DFT results

[RPBE//r2SCAN+rVV10] otherwise clean 2×1-reconstructed Ge(001) under an in-plane strain of +1.5%, reaction GeH3* → GeH2* + H* (decomposition of an adsorbed fragment; the group's H moves to a surface Ge atom that is two bonds from its site, and its Ge atom bonds to a surface Ge atom that is two bonds from its site) at the two atoms of one dimer (Ge-GeH3 and Ge-H), slab model with a 2.64 nm² lateral cell (remark: not checked against measurements; a state with two lone dangling bonds may have a lower, spin-polarized form): E_rxn = 0.34 eV
[rev-vdW-DF2] the reaction Hf(CH3O)(MeCp)2(CH3)(NH2)* → Hf(CH3O)(MeCp)2(CH3)(NH)* + H* on Hf/N-terminated HfN(100) (remark: this method puts whole depositions too far uphill): reaction energy for separately adsorbed reactants and products = -0.07 eV